the N₂ScY(10-10) surface [#166] (3.8 Å film) was studied in HSE12, where its IP equals 4.1 eV.
An atomically thin sheet of tolbachite (copper(II) chloride) [#12] (1 layer) was studied in rev-vdW-DF2, where its IP equals 6.7 eV.
Within r²SCAN, the Pb₃S₃Se₂Sn₂(110) surface [#107] (8.9 Å film) is found to have an IP of 4.3 eV.
Within r²SCAN-L, the Cd₂MgS₃(100) surface [#36] (18.4 Å film) is found to have an IP of 6.3 eV.